* short-circuited TiN(111)/Al0.67Sc0.33N(0001)/TiN(111) capacitor with a wurtzite film and Ti-terminated electrodes, 8 cation planes thick, ordered alloy with zigzag chains of the rarer cation, rock-salt TiN strained to fit the film, abrupt single-domain model, with Ta in place of the metal of the electrode's first plane at its top interface: PBEsol with a finer k-mesh on r²SCAN+rVV10 geometries (remark: not checked against measurements; the electrode is strained by up to 5.6%; an electrode reconstructed) energy difference between polarization states (up minus down) -0.78 J/m^2
* a shorted capacitor of wurtzite Al0.67Sc0.33N (0001) between Pt(111) electrodes, 8 cation planes thick, ordered alloy with zigzag chains of the rarer cation, fcc Pt strained to fit the film, abrupt single-domain model, with Sc in place of all the outermost cations at its top interface: spin-polarized r²SCAN+rVV10 on geometries relaxed without spin (remark: not checked against measurements) energy difference between polarization states (up minus down) -0.78 J/m^2